First-principles data

formula, system, functional, remark, result
formation of the F⁺ fragment ion from gaseous C2F5Br⁺ by neutral loss of CF2BrCF2, parent molecule: bromopentafluoroethane, ωB97M-V//ωB97X-D3(BJ), not checked against measurements, energy change on dissociation at 0 K 11.49 eV
sublimation Zn2(C11H17)2(s) → Zn2(C11H17)2(g) (C11H17 has SMILES CCc1c(C)c(C)[c-](C)c1C), P-1 molecular crystal with 2 formula units in the primitive unit cell, PBE0-D4//rev-vdW-DF2, the same calculation in rev-vdW-DF2 missed its lab check on differences between like compounds, "energy of sublimation in the static-lattice approximation 122.1 kJ/mol; molar enthalpy of sublimation at T = 298 K, taken as the electronic sublimation energy minus 2RT 117.2 kJ/mol; D4 term of the sublimation energy excluding zero-point and thermal effects 147.5 kJ/mol"